Calculated properties

* the gas-phase dissociation GeCl2(NCMe)⁺ → GeCl(NCMe) + Cl⁺, NCMe: acetonitrile: ωB97M-V//ωB97X-D3(BJ) (remark: not checked against measurements) dissociation energy at 0 K 8.62 eV
* interstitial H in amorphous In-Ga-Zn-O with an In:Ga:Zn atomic ratio of 3:2:1, charge -1, H coordinated by 2 In (1.76 Å, 2.23 Å), nearest-neighbour O of H at 2.57 Å: DFT (r2SCAN) (remark: a learned potential made the glass; this method's wavenumbers just missed their lab check) highest harmonic wavenumber of H 1657 cm-1, Bader charge of H -0.39 e
* SiClOCH(CH2N(CH3)2)(CH3)* → SiOCH(CH2N(CH3)2)(CH3)* + Cl* on the Ni/Si-terminated NiSi(111) surface: harmonic transition-state theory on optB88-vdW//rev-vdW-DF2 (remark: the same calculation in rev-vdW-DF2 missed its lab check on barriers) log10 of the forward rate constant in s⁻¹ (200 °C) 7.1, log10 of the forward rate constant in s⁻¹ (300 °C) 8.1, log10 of the forward rate constant in s⁻¹ (400 °C) 8.8, log10 of the backward rate constant in s⁻¹ (300 °C, per site at unit coverages) 2.9
* HfO2 (Pca21), interstitial O next to interstitial O, in its lowest form at each charge: DD-r²SCAN (remark: not checked against measurements) transition level above valence band (0/-2) 2.63 eV, pressure coefficient of the transition level's height above the valence band (0/-2) 5 meV/GPa, pressure coefficient of the transition level's depth below the conduction band (0/-2) 6 meV/GPa
* one Rh atom on free-standing monolayer 1H-WS2 with one S vacancy in the upper face: HSE06+rVV10 on r²SCAN+rVV10 geometries (remark: not checked against measurements) barrier to pass through the sheet from where it lands (from above) 5.93 eV, barrier to pass through the sheet from where it lands (from below) 3.78 eV
* low-cristobalite SiO2(101) with 4.9 single silanol groups per square nanometre, reaction O-MoCl4* + N2H4 → O-MoCl3(NHNH2)* + HCl (co-reactant's ligand exchange; following O-H* + MoCl5 → O-MoCl4* + HCl; the grafted Mo is bonded to one O of the surface), surface supercell of 1.63 nm²: HSE06-D3(BJ)//r²SCAN+rVV10 with a CCSD(T) cluster correction (remark: not checked against measurements) adsorption energy before reaction (negative if bound) -1.73 eV
* gas-phase dissociation AlH(NEt2) → AlH + NEt2: PBE0-D3(BJ)//ωB97X-D3(BJ) (remark: not checked against measurements) bond dissociation energy at 0 K 2.47 eV
* bare Mo(110), ordered monolayer of the carboxylic acid C13H23F3O2 (R-COOH → RCOO* + ½ H2, R = 12,12,12-trifluorododecyl): BEEF-vdW on rev-vdW-DF2 geometries (remark: this kind of calculation missed its lab check; at one density or more, a carboxylate has bent over, and binds through its carbon too) packing density with the lowest energy per molecule (out of 3.58, 4.09 and 4.77) 3.58 molecules/nm²
* the gas-phase ion-pair formation e⁻ + GaCl(PH3) → GaCl⁻ + PH3⁺ + e⁻: ωB97M-V//ωB97X-D3(BJ) (remark: not checked against measurements) thermochemical threshold energy at 0 K 9.80 eV
* tetragonal copper dialuminide (I4/mcm, #140), chemical (antisite) disorder, S_LRO = 0.51, versus 1 for the ordered crystal and 0 for random site occupancy: LDA on PBEsol geometries (remark: the lattice partly rebuilt itself on relaxing; a cell changed shape, which a film might not allow) density of states at the Fermi level 0.32 states/(eV atom), energy above the perfect crystal 0.117 eV/atom
* the gas-phase ligand exchange GaF3 + Al(CH3)2Cl → GaClF2 + Al(CH3)2F: CCSD(T)//ωB97X-D3(BJ) (remark: not checked against measurements) reaction enthalpy at 298 K -58.8 kJ/mol
* non-crystalline In–Ga–Zn oxide with [In]:[Ga]:[Zn] = 1:3:6, Zn atom (bonded to 4 O at 1.88 to 2.04 Å), sample 3, generated by quenching, no defect introduced: HSE06 on r²SCAN geometries (remark: such values missed their lab check; a learned potential made the glass; the sign means little, as η is near 1) quadrupole coupling C_Q of ⁶⁷Zn -23.4 MHz
* Mg-doped rutile TiO2 with 1 Mg replacing Ti and 1 O vacancy per 8 formula units, fully strained single-domain (110) epilayer on MoO2, lowest-energy configuration sampled, SG P1, axes as in ideal rutile, a ≤ b, at 0 K and constant strain: DFT-PBEsol (remark: the same calculation in r2SCAN+rVV10 missed its lab check; for one orientation of the dopants; the cell is polar, so this may be a frozen ferroelectric's response; undoped rutile TiO2 comes out much too soft) mean static permittivity 45.7, static permittivity normal to the film 39.4, static permittivity along a 38.8, static permittivity along b 39.4, static permittivity along c 58.9
* single ruthenium atom substituted into the copper lattice 1.2 Å beneath the (110) face: rev-vdW-DF2 height of Ru above the clean surface's top atoms -1.13 Å, displacement of Ru from the lattice site 0.03 Å, distance from Ru to the nearest Cu 2.53 Å, Bader charge of Ru -0.20 e, largest displacement of a host atom 0.07 Å
* perovskite-phase LaYO3, equilibrium Pnma lattice, pseudocubic axes a, b, c from shortest to longest: r²SCAN+rVV10 (remark: not checked against measurements) mean bond angle at the anions that join octahedra 139.2 degrees, largest deviation of a cell angle from 90° 2.0 degrees
* dissociation of adsorbed SiF3N(CH3)2 into SiF2N(CH3)2* and F* on Si-terminated NbSi2(10-12): harmonic transition-state theory on optB88-vdW//rev-vdW-DF2 (remark: the same calculation in rev-vdW-DF2 missed its lab check on barriers; the saddle has no imaginary mode on a rigid slab; the surface itself rearranges; DFT didn't follow the whole path) log10 of the forward rate constant in s⁻¹ (200 °C) 5.8, log10 of the forward rate constant in s⁻¹ (300 °C) 6.8, log10 of the forward rate constant in s⁻¹ (400 °C) 7.4, log10 of the backward rate constant in s⁻¹ (300 °C, per site at unit coverages) 1.5, log10 of the reaction probability per collision from the gas (300 °C) -5.3